At the r2SCAN+rVV10 level, Cs2Cu2PdBr6 [C2/m] shows an electrons per atom (filled shells, Cs 5p) of 6.0, a band centre from the valence band top (filled shells, Cs 5p) of -7.88 eV, an electrons per atom (filled shells, Cu 3d) of 9.8, a band centre from the valence band top (filled shells, Cu 3d) of -1.01 eV, an electrons per atom (filled shells, Pd 4d) of 9.0 and a band centre from the valence band top (filled shells, Pd 4d) of -2.46 eV.